DFT results

formula  space group  case  theory  result  measured
In4Cd5Ag2Se12  P2_1  -  HSE  theoretical minimum vertical gap between the valence and conduction bands 1.50 eV  -
NiNbB2(2 1 0) surface  Pnma  without spin polarization  r²SCAN  E_surf 2.78 J/m²  -
InTcSc2  P4/mmm  -  anisotropic Eliashberg theory in PBEsol  superconducting transition temperature from anisotropic Eliashberg theory 3.9 K  -
BiBr3  Cmcm  -  r2SCAN+D4  mass per unit volume 5.28 g/cc; formation energy ΔE_cp relative to the most competing phases 91 meV atom⁻¹  BiBr3 (P21/c): density 5720 kg/m³ (298 K)
Pb2InNbO6  Cm  -  a calculation of effective masses (r2SCAN on HSE06's structure, without spin-orbit coupling)  effective hole mass m_h* along the direction of smallest mass 0.51 m₀; m_h* along the heaviest direction 1.72 m₀; VB1–VB2 splitting at the VBM 0.17 eV; smallest splitting between the lowest and next conduction bands near the conduction band minimum 0.62 eV; minimum energy spacing between the highest and second-highest valence bands near the band edge 0.11 eV  -
Heusler SnPd2Y  -  -  r²SCAN  total solar absorptance of a smooth, flat surface 44 %; negative of the ratio of the real to the imaginary part of the permittivity at 633 nm 0.42; reflectance at 633 nm 57 %; daylight transmittance at a film thickness of 10 nm 42 %; reflectance contrast between polarisations at 633 nm 0 points; intermediate-to-maximum principal plasma frequency ratio 1  -
Co2KP2  I4/mmm  wavelength: 633, thickness: 10  r2SCAN, for the best-conducting or the mean polarisation  energy of the first plasmon for the polarisation of highest conductivity or averaged over polarisations 14.94 eV  -
Ga2Si4O11  P-1  -  r²SCAN  total magnetic moment per atom 0.00 μB/atom  -
Al2Si5P3  I-4m2  -  r²SCAN  ΔE_f -0.25 eV atom⁻¹  -
RhScNaH6  F-43m  -  r²SCAN  cell volume per atom 8.7 Å³/atom  -
Ca3AsCl3  Pm-3m  gap: G0W0, wavelength: 589, thickness: 500  G₀W₀@r2SCAN  theoretical G0W0 band gap to which the spectrum is shifted 3.95 eV  -
Pd2YLi  Fm-3m  -  GGA-PBE  ΔE_f -0.68 eV atom⁻¹  -
MoTiBAs  P-3m1  -  r²SCAN  total magnetic moment per atom 0.00 μB/atom  -
ZnBeSe4C4N4  I-4  -  r2SCAN, of the electrons alone, at long wavelengths  refractive index 1.852; n_max − n_min 0.043  -
Nb3LiI8  P3m1  -  r2SCAN+D4  minimum energy spacing between the highest and second-highest valence bands near the band edge 0.77 eV; effective hole mass m_h* along the direction of smallest mass 1.85 m₀; m_h* along the heaviest direction 3.55 m₀; VB1–VB2 splitting at the VBM 0.91 eV; average in-plane m_h* 3.55 m₀  -
VLa2LiO6  P2_1/c  -  r²SCAN  mass per unit volume 6.13 g/cc; formation energy ΔE_cp relative to the most competing phases 53 meV atom⁻¹; cohesive energy (E_coh) 6.31 eV atom⁻¹  -